{"formula": "Cu2Pt", "sg": "#139", "xc": "DFT (PBEsol)", "volume per atom [A^3/atom]": 12.6}
{"formula": "Se5TaV", "sg": "#107", "xc": "DFT (PBE)", "formation energy per atom [eV/atom]": -0.23}
{"formula": "GeIn2O7Si", "sg": "#8", "case": "(001) plane strained biaxially by +1.2%", "xc": "PBE+D3", "calculated smallest direct gap [eV]": 2.316}
{"formula": "BrMoN", "sg": "#187", "xc": "rev-vdW-DF2", "DOS near EF (about ±0.2 eV) [states/eV per atom]": 0.877}
{"formula": "BaIrO4Sr", "sg": "#107", "xc": "SevenNet-l3i5 (machine-learned potential)", "C44 [GPa]": 39.32, "ν (Hill average)": 0.307, "polycrystalline longitudinal sound velocity [km s⁻¹]": 4.874, "transverse elastic wave velocity in the polycrystal [km s⁻¹]": 2.571, "Debye temperature derived from elastic moduli [K]": 346.0}
{"formula": "Mn2PdZn", "sg": "#123", "xc": "PET-OMat-S (machine-learned potential)", "remark": "not the ground state", "lowest optical phonon frequency at Γ (imaginary shown as negative) [1/cm]": 133.3}
{"formula": "HfTa", "sg": "#65", "case": "under +4.5% shear between [001] and [010]", "xc": "LAK", "DOS near EF (about ±0.2 eV) [states/eV per atom]": 1.567, "mean Fermi velocity ⟨vF⟩ [10⁵ m/s]": 3.972}
{"formula": "Al2NiTa", "sg": "#139", "case": "at 3 GPa", "xc": "DFT (PBEsol)", "volume per atom [A^3/atom]": 14.2}